Computed values

According to DFT-LDA, neutral interstitial lithium (Liᵢ) in AcScTeO₆ (space group P312) (27-atom supercell, elemental reference states) (remark: doubtful: it includes the strain energy of another functional's geometry) has a formation energy of -1.27 eV.

According to DFT (PBEsol), a neutral O interstitial in Sn3BiTe4 (space group R-3m) (32-atom cell, from the pure elements) has a formation energy of -1.54 eV.